Calculated properties

According to hybrid DFT (HSE06), TiPtAl₅ (space group #123) has a computed band gap of 0.00 eV.